Computed values

| Formula | Space group | System | Theory | Remark | Result |
|---|---|---|---|---|---|
| a single Fe adatom at a close-packed step of W(110) | - | - | transition-state theory on RPBE with r2SCAN+rVV10's prefactor | the same calculation in r2SCAN+rVV10 missed its lab check on barriers | single-path hop rate of a step-attached adatom along the step foot at 25 °C 7800 s⁻¹; single-path hop rate of a step-attached adatom along the step foot at 100 °C 420000 s⁻¹; single-path hop rate of a step-attached adatom along the step foot at 250 °C 4e+07 s⁻¹; single-path hop rate of a step-attached adatom along the step foot at 400 °C 4.9e+08 s⁻¹ |
| gas-phase protolysis Ru(MeCp)2 + HCOOH → Ru(HCOO)(MeCp) + MeCpH | - | MeCpH: 1-methylcyclopentadiene | PW6B95-D3(BJ)//ωB97X-D3(BJ) | the same calculation in ωB97M-V missed its lab check on transition metals' reaction enthalpies | ΔrH(298 K) 197.3 kJ mol⁻¹ |
| amorphous gallium-zinc oxide (1:1 Ga:Zn) | - | Zn atom (bonded to 4 O at 1.94 to 1.99 Å), melt-quench model no. 7, without defects | r²SCAN | such values missed their lab check; a learned potential made the glass; the sign means little, as η is near 1 | ⁶⁷Zn quadrupolar coupling constant C_Q -6.3 MHz; ηQ 0.98 |
| diamond (C) | - | Al substitutional adjacent to an As substitutional, charge +2, atom: Al with 9 C at 1.79 to 2.18 Å and 1 As at 2.23 Å, part of the defect | PBEsol ΔSCF on r2SCAN geometries | such values missed their lab check, which had only other elements; one k-point can split like atoms by about 0.3 eV; less sure, as charge may have moved towards the hole | Al 2p core-level shift with respect to Al_C in the -1 charge state 5.96 eV |
| Ir(111) with a quarter monolayer of O adsorbed at fcc hollows in a (2×2) pattern | - | W atom (bonded to O and 4 Cl, and to O of the surface) of intact adsorbed WOCl4, coverage = 0.98/nm2 | RPBE ΔSCF on r2SCAN+rVV10 geometries | its lab check passed, but had no case like this; partly dissociated, with a bond stretched by over 18%; its calibration, in a metal, may not carry over; at best metastable, as a reacted form is lower; a bond of the surface opens; less sure for a transition metal in a compound | EB(W 4f7/2) (EF = 0, calibrated to one experimental line) 33.36 eV |
| [Cu(NO3)3(H2O)]²⁻ anion in water | - | tetrahedral, singlet, ligand bound by 3 O; ligand, in any protonation state: nitrate | ωB97M-V/SMD//B3LYP-D4 with 12 explicit outer waters | - | total outer-water charge (IAO) -0.25 e |
| non-crystalline In2O3 | - | In atom (bonded to 6 O; 2.92 Å from the defect) at interstitial H (charge -1; as a hydroxyl; nearest metals In at 2.5 Å, In at 2.6 Å, In at 2.7 Å, In at 2.8 Å and In at 2.9 Å) | r²SCAN | such values missed their lab check, which had only other elements; a learned potential made the glass; it may ionize in a larger cell; metals trap two of the electrons, and in HSE06 such forms are almost never as stable as charge +1; includes a lasting rearrangement of the glass | quadrupole coupling constant C_Q of ¹¹⁵In -258 MHz; ηQ 0.20 |
| amorphous In-Ga-Zn oxide (In:Ga:Zn = 1:4:1) | - | O atom (bonded to 3 Ga; 2.82 Å from the defect) at an O vacancy with one H 2.6 Å away (charge -1; as H on metal; the missing O was bonded to 1 In and 2 Ga; the metals nearest to the vacant site are Ga at 1.4 Å, In at 1.9 Å, Ga at 2.1 Å, Zn at 3.1 Å and Ga at 3.4 Å) | LAK on r2SCAN geometries | such values missed their lab check; a learned potential made the glass; metals trap two of the electrons, and in HSE06 such forms are almost never as stable as charge +1 | C_Q(¹⁷O) 4.52 MHz |
| first transition state in the aqueous cleavage of the Si-N bond of SiCl(OH)2-NHSiH3 (a cluster model of nitride with leftover Cl) by H3PO4 with H3O⁺ | - | 3 further explicit waters, etchant at 1 mol/L, its parts already together, associative path; at this point: Si-O forms | ωB97M-V/SMD//B3LYP-D4 | - | Si-N Wiberg bond order (bond to the leaving group) 0.56; IAO atomic charge at the Si centre 1.73 e; IAO charge q(N) of the leaving atom -0.95 e; WBI of the forming Si–O bond 0.18 |
| wurtzite AlN | P63mc | Ti on Al's site next to Zn on Al's site, charge -1, spin 1/2, about Cs symmetry, nucleus: N with 2 Al at 1.84 Å, 1 Ti at 1.90 Å and 1 Zn at 2.05 Å, 1.9 Å from the atom with the most spin | HSE | - | ¹⁴N HFC principal value Aii (lowest in magnitude) -3.17 MHz; intermediate-magnitude principal value of the ¹⁴N hyperfine tensor -3.27 MHz; ¹⁴N HFC tensor principal value of greatest magnitude -4.48 MHz; core-polarization contribution to the ¹⁴N isotropic hyperfine coupling constant 1.18 MHz |
| 4H-SiC | P63mc | P on C's site next to a vacancy of C, on the quasi-cubic site of C and the quasi-cubic site of C, net spin 0 μB at charge +3 and 1 μB at charge +2 | HSE | the pair isn't bound at some charges; such values missed their lab check | full width at half maximum of the emission band at 0 K for electron capture at charge +3 0.37 eV |
| 2H-MoS2 (P63/mmc) with As on 1.56% of the S sites (5.8×10²⁰ cm⁻³) | - | bulk layered crystal, periodic array of neutral dopants, at the undoped r2SCAN+rVV10 lattice | r2SCAN on r2SCAN+rVV10 geometries | the same calculation in HSE06 missed its lab check | SOC correction to m*_opt for the undoped host with rigid bands filled to the same hole density 0.0 % |
| bare (0001)-oriented β-Si3N4 surface | - | Mo atom (in C5MoO5; bonded to 5 C, and to N and Si of the surface) of reacted Mo(CO)6 (split into C5MoO5 (on N and Si) and CO (on N and Si)), coverage = 0.67/nm2 | PBEsol ΔSCF on r2SCAN+rVV10 geometries | its lab check passed, but had no case like this; the surface is metastable, as it has a lower form; its calibration, in a metal, may not carry over; other products may be lower; less sure for a transition metal in a compound | Mo 3d5/2 BE (vs. E_vac of the adsorbate-free surface, one-point calibration to experiment) 233.85 eV |
| C-type Y2O3 | - | Hf on the Y site, charge 0, spin 1/2, on the Y site with 6 O at a mean 2.28 Å, about C1 symmetry, nucleus: O with 1 Hf at 2.06 Å and 3 Y at 2.30 to 2.37 Å, 2.37 Å from the atom with the most spin | DD-PBE0 on HSE06 geometries | - | Fermi contact hyperfine coupling a_iso of ¹⁷O -17.3 MHz; A_dip(¹⁷O) (A∥ = A_iso + 2A_dip) -2.80 MHz; quadrupolar coupling constant χ of oxygen-17 -0.95 MHz; ∫(ρ↑ − ρ↓) dV over the atom's Voronoi cell 0.060 electrons |
| gaseous Pt(MeCp)Me2 | - | name: dimethyl(methylcyclopentadienyl)platinum | G0W0@ωB97X-D3(BJ)//ωB97X-D3(BJ) | not checked against measurements | binding energy of occupied level 25, counted from the highest, with levels of like energy grouped 21.8 eV; binding energy of occupied level 26, counted from the highest, with levels of like energy grouped 23.0 eV; binding energy of occupied level 27, counted from the highest, with levels of like energy grouped 24.3 eV; binding energy of occupied level 28, counted from the highest, with levels of like energy grouped 27.5 eV |
| oxidative addition reaction PtCl2(CO) + SiHCl3 → PtH(SiCl3)Cl2(CO) in the gas phase | - | - | ωB97M-V//ωB97X-D3(BJ) | this method missed its lab check on activation energies | 298 K activation enthalpy for the singlet channel measured from the separated-reactant asymptote -35.4 kJ mol⁻¹ |